Formula	Space group	System	Method	Remark	Result
nickel monoaluminide (NiAl)	Pm3̄m	Ga on Ni's site at the antiphase boundary on (110), with a shift of 1/2[1-11], after sliding sideways from the ideal structure	r2SCAN	not checked against measurements	E_seg at the site nearest the fault plane, negative for binding -0.559 eV
reactant complex (RC) of the protolysis MoO₂I₂(g) + N₂H₄(g) → MoO₂(NH₂NH)I(g) + HI(g)	-	singlet	ωB97X-D3(BJ)	-	S_rel (298 K, 1 bar, separated reactants as zero) -161.4 J/(mol K); total Hirshfeld charge of the reactant 1 fragment -0.24 e
gaseous Bi(NMe2)	-	name: (dimethylamido)bismuth	binary-encounter-Bethe (BEB) theory on Hartree-Fock orbitals with an ωB97M-V threshold	not checked against measurements; its ionization threshold is unsure; a ground state's spin is unsure	ionization rate constant Kiz for Maxwellian electrons at Te = 2 eV 1.1e-15 m³/s; ionization rate constant Kiz for Maxwellian electrons at Te = 3 eV 5.9e-15 m³/s; ionization rate constant Kiz for Maxwellian electrons at Te = 5 eV 2.7e-14 m³/s; ionization rate constant Kiz for Maxwellian electrons at Te = 10 eV 1.1e-13 m³/s
bare TiN(100) surface	-	reaction MoO2Cl2 → MoO2Cl* + Cl* at a full inhibitor layer of ethanethiol (bound by EtSH → C2H5S* + ½ H2; 5.0 per nm²), less one molecule per cell,, 1.78 nm² cell	optB88-vdW//r2SCAN+rVV10	not checked against measurements; from a constrained structure, not a true saddle; the inhibitors move aside, over an unknown barrier	ETS relative to the separated reactants -2.00 eV; transition-state energy difference between the inhibited and uninhibited surfaces (inhibited − uninhibited, each at its best site) 1.48 eV
reaction BCl₃(NH₃)(g) + e⁻ → BCl₂(NH₃)⁺(g) + Cl⁻(g) + e⁻	-	-	CCSD(T)//ωB97X-D3(BJ)	not checked against measurements	thermochemical threshold Eth(0 K) 7.02 eV
GaN	P63mc	wurtzite structure, under a constant hydrostatic pressure of 4 GPa, in tension along [2-1-10], other stresses relaxed, stress and strain counted from the hydrostatic state	r2SCAN	-	d_min(Ga–N) at peak stress (neighbor pairs of the unstrained lattice) 1.93 Å; max. Ga-N interatomic distance at max. stress (zero-strain neighbor list) 2.11 Å
Ru(0001) with adsorbed HfCl₄ and no other surface species or termination layer	-	coverage 0.99 per nm², intact	rev-vdW-DF2	-	shortest Hf-Ru bond length between adsorbate and surface 2.56 Å
bare Au(111) substrate	-	ordered monolayer of the alkyne C10H18 (R-C≡CH → RCC* + ½ H2, R = octyl), 4.58 molecules per nm², 1 per cell	optB88-vdW on rev-vdW-DF2 geometries	not checked against measurements; without the herringbone reconstruction	ΔE_rxn per molecule (vs uncoated surface + gas, negative if favourable) -0.62 eV
Al(N(CH3)2)2(iPr-amd) adsorbed on Al-terminated θ-CuAl2(001)	-	iPr-amd: N,N'-diisopropylacetamidinate	rev-vdW-DF2	this method missed its lab check	adsorption energy ΔE_ads (exothermic negative) -2.22 eV; formation energy relative to Al(s), CH₄(g), NH₃(g) and H₂(g) 6.55 eV
amorphous oxide of In and Zn in the atomic ratio 5:1	-	In atom (bonded to 5 O and 1 H; to 6 O without the defect; 2.01 Å from the defect) at an O vacancy holding two H (charge 0; as two H on metals; the missing O was bonded to 3 In; nearest metals In at 2.0 Å, In at 2.1 Å, In at 2.3 Å, In at 2.8 Å and In at 3.3 Å)	r2SCAN	not checked against measurements; a learned potential made the glass; with the core hole its sign may differ	initial-state In 1s core-level binding energy shift relative to the In average in the defect-free film 0.16 eV; In 1s binding energy shift without final-state effects, relative to the same atom in the absence of the defect 0.29 eV
chromium–lanthanum neutral-atom pair in isolation	-	lowest electronic state found, head-on collision, by centre-of-mass energy	scalar-relativistic Hartree-Fock	not checked against measurements	distance of closest approach r0 at E = 3 eV 2.111 Å; distance of closest approach r0 at E = 10 eV 1.721 Å; distance of closest approach r0 at E = 30 eV 1.407 Å; distance of closest approach r0 at E = 100 eV 1.104 Å; distance of closest approach r0 at E = 300 eV 0.863 Å; distance of closest approach r0 at E = 1000 eV 0.617 Å
Cl-doped Σ13 (510)[001] symmetric tilt grain boundary in bcc Mo	-	one solute atom per 0.76 nm²	r2SCAN	this method missed its lab check	ΔE_seg for the most stable segregation site, bulk Mo substitutional reference (negative = attractive) -2.56 eV
gaseous SnH2(SMe)	-	name: dihydrido(methanethiolato)tin	ωB97M-V//ωB97X-D3(BJ)	not checked against measurements	adiabatic IP 7.01 eV
gaseous ZrCl(OMe)2	-	name: chlorodimethoxozirconium	binary-encounter-Bethe (BEB) theory on Hartree-Fock orbitals with an ωB97M-V threshold	not checked against measurements; Hartree-Fock's electronic state may differ from DFT's	total ionisation cross section σ_ion for 50 eV electrons 14.7 Å²; total ionisation cross section σ_ion for 70 eV electrons 15.8 Å²; total ionisation cross section σ_ion for 100 eV electrons 15.6 Å²; total ionisation cross section σ_ion for 200 eV electrons 12.7 Å²; total ionisation cross section σ_ion for 500 eV electrons 7.55 Å²; total ionisation cross section σ_ion for 1000 eV electrons 4.61 Å²
aluminium nitride (AlN)	P6₃mc	I1 stacking fault on (0001), under 2% compressive biaxial strain in the plane, repeated every 48 Å	TASK on r2SCAN geometries	not checked against measurements	theoretical BGN 0.433 eV; VBM shift relative to the perfect crystal 0.071 eV; E_CBM − E_CBM(perfect crystal) -0.362 eV
Rh(111) with subsurface interstitial O	-	the most weakly bound atom of an adsorbed layer of 10.6 O atoms/nm² (6 per cell), with the others left on the surface, most stable site 2.15 to 4.3 Å deep	BEEF-vdW on rescaled rev-vdW-DF2 geometries	the same calculation in rev-vdW-DF2 missed its lab check on pure metals	energy referenced to oxygen adsorbed on the surface 2.06 eV
gas-phase reaction WBr → W + Br	-	-	a collision-limit estimate on ωB97M-V//PBE0-D3(BJ)	not checked against measurements; a ground state's spin is unsure	log10 of an upper bound on the high-pressure rate constant in s⁻¹ at 200 °C -23.5; log10 of an upper bound on the high-pressure rate constant in s⁻¹ at 300 °C -16.9; log10 of an upper bound on the high-pressure rate constant in s⁻¹ at 400 °C -12.3
the gas-phase reaction Ir(hfac)(chd) + H2 → IrH(chd) + Hhfac	-	chd: 1,3-cyclohexadiene, hfac: hexafluoroacetylacetonato	transition-state theory on ωB97M(2)//PBE0-D3(BJ)	not checked against measurements; the saddle lies below the separated products; oxidative addition wasn't searched	log10 k_eff (s⁻¹) per molecule at 100 Pa co-reactant pressure and 200 °C -10.2; log10 k_eff (s⁻¹) per molecule at 100 Pa co-reactant pressure and 300 °C -6.5; log10 k_eff (s⁻¹) per molecule at 100 Pa co-reactant pressure and 400 °C -3.9
a single Pt adatom on Ag(111)	-	-	r2SCAN+rVV10	-	nearest-neighbour distance to Ag at the saddle point for the most facile hop 2.58 Å; transition-state height above the clean surface's topmost atom, for the lowest-barrier hop 1.89 Å; net Bader charge at the saddle point of the lowest-energy hopping path -0.44 e; abs(μ_spin) on the adatom (Hirshfeld, easiest-hop saddle) 0.00 μ_B
alpha-quartz SiO2	P3221	S on O's site, charge +1, spin 1/2, about C1 symmetry, nucleus: O with 2 Si at 1.62 Å, 3.11 Å from the atom with the most spin	HSE06	-	smallest-magnitude principal value of the ¹⁷O hyperfine tensor -5.73 MHz; ¹⁷O principal hyperfine coupling constant (middle by magnitude) -5.76 MHz; ¹⁷O A-tensor eigenvalue of largest magnitude -15.9 MHz; core contribution to the ¹⁷O Fermi contact term 2.50 MHz
a-In–Ga–Zn–O with cation ratio In:Ga:Zn = 1:3:6	-	In atom (bonded to 5 O; 3.77 Å from the defect) at interstitial H (charge -1; as H on metal; nearest metals Zn at 1.7 Å, Zn at 1.7 Å, Ga at 2.6 Å, Zn at 2.7 Å and Ga at 3.0 Å)	r2SCAN	not checked against measurements; a learned potential made the glass; usually not the lowest form at this charge; without the cell's charged background, about 0.2 eV higher per unit of positive charge; with the core hole its sign may differ	initial-state In 1s core-level binding energy shift relative to the In average in the defect-free film 0.11 eV; In 1s binding energy shift without final-state effects, relative to the same atom in the absence of the defect 0.06 eV
aqueous conversion of [Hg(C2H5NO2)(OH)]⁺ (distorted T-shaped, singlet, ligand bound by 1 amine N and 1 carboxyl O, protonated at carboxyl O) to [Hg(C2H5NO2)(OH)]⁺ (linear, singlet, ligand bound by 1 carboxyl O, protonated at amine N)	-	ligand, in any protonation state: glycinate	r2SCAN-D4/SMD//B3LYP-D4 with no outer waters	not checked against measurements	change in standard Gibbs free energy at 25 °C -4.3 kJ mol⁻¹
otherwise H-covered diamond(111)	-	reaction C2H2(g) → C2H2* (addition to dangling bonds; one C atom bonds to the bare site) at a bare C atom, a neighbouring C bears H, 0.88 nm² cell	RPBE//r2SCAN+rVV10	r2SCAN+rVV10 missed its lab check on barriers	transition-state energy relative to the adsorbed state 0.56 eV; ETS relative to separated reactants 0.59 eV; reverse reaction barrier 0.80 eV; energetic span of the reaction path (largest rise from any state to a later one) 0.59 eV
Ir	Fm-3m	Zn on Ir's site at the 1/2⟨110⟩ 60° dislocation, Burgers vector 1/2⟨110⟩, line along ⟨110⟩, glide plane (111), one defect per 8.1 Å of line	PBEsol	-	Zn nearest-neighbour distance at the dislocation core 2.61 Å; Löwdin charge on Zn at the dislocation core 1.02 e; core-centre distance of the minimum-energy site 4.2 Å; percentage excess in Voronoi volume at its preferred site in the pristine core 8.2 %